Computed values

Crystal	Functional	Remark	Result
Au (111) on top of InF3 (0001)	r2SCAN+rVV10	this method failed a lab check: work of separation	ideal work of separation 0.362 J/m^2
ZnSe (110) on top of Ag2ZnSnS4 (103), coincidence cell 3	r2SCAN+rVV10	-	ideal work of separation 0.574 J/m^2; smallest cross-interface atomic separation 2.32 Å; interface dipole (ID) -0.102 eV
WN (10-12) on top of SrTiO3 (100)	r2SCAN+rVV10	this method failed a lab check: work of separation	ideal work of separation 2.95 J/m^2
CaWO4 (112) on top of In2Se3 (10-10)	r2SCAN+rVV10	-	ideal work of separation 0.531 J/m^2; smallest cross-interface atomic separation 2.16 Å; interface dipole (ID) -0.302 eV
Ti3AlN (100) on top of zinc-blende BN (100), coincidence cell 2	r2SCAN+rVV10	this method failed a lab check: work of separation	ideal work of separation 4.00 J/m^2
MgCl2 (0001) on top of V2O5 (001)	r2SCAN+rVV10	-	ideal work of separation 0.155 J/m^2; smallest cross-interface atomic separation 3.18 Å; interface dipole (ID) 0.0271 eV
BeS (100) on top of TbN (100)	r2SCAN+rVV10	-	ideal work of separation 2.00 J/m^2; smallest cross-interface atomic separation 1.62 Å; interface dipole (ID) 2.13 eV
body-centered cubic W (110) on top of NiAl (110)	r2SCAN+rVV10	-	ideal work of separation 4.62 J/m^2; smallest cross-interface atomic separation 2.57 Å; contact potential difference -0.153 eV
interface between Re (0001) and MoN (10−10) (δ-MoN type)	r2SCAN+rVV10	-	ideal work of separation 3.77 J/m^2; effective work of adhesion min(W_sep, 2γ_metal) 3.77 J/m^2; contact angle 79.8 degrees; equilibrium interfacial distance d0 1.63 Å
Fm-3m Cu(110) on R-3m B6O(01-12)	r2SCAN+rVV10	this method failed a lab check: work of separation	ideal work of separation 2.72 J/m^2
interface between W (110) and Al-terminated LiAlO2 (101) (γ-LiAlO2 type)	r2SCAN+rVV10	this method failed a lab check: a work of adhesion's change between two substrates	ideal work of separation 2.18 J/m^2; effective work of adhesion min(W_sep, 2γ_metal) 2.18 J/m^2; contact angle 116 degrees
Ge (110) on top of Ga2Se3 (010)	r2SCAN+rVV10	-	ideal work of separation 1.42 J/m^2; smallest cross-interface atomic separation 2.41 Å; interface dipole (ID) 0.564 eV
ZnTe (110) on top of Sr2SnS4 (100)	r2SCAN+rVV10	-	ideal work of separation 0.624 J/m^2; smallest cross-interface atomic separation 2.36 Å; interface dipole (ID) 1.04 eV
HfGeTe4 (010) on top of Sc2Se3 (001)	r2SCAN+rVV10	-	ideal work of separation 0.376 J/m^2; smallest cross-interface atomic separation 3.06 Å; interface dipole (ID) -0.402 eV
P4/nmm LaOCl(001) on P63/m LaBr3(10-11)	r2SCAN+rVV10	-	ideal work of separation 0.298 J/m^2; smallest cross-interface atomic separation 3.08 Å; interface dipole (ID) -0.341 eV
CoPt (100) on top of cubic ZnS (110)	r2SCAN+rVV10	this method failed a lab check: work of separation	ideal work of separation 1.51 J/m^2